beta-platinum(II) iodide
functional: r2SCAN+D4
magnetic moment: 0.0 μB per atom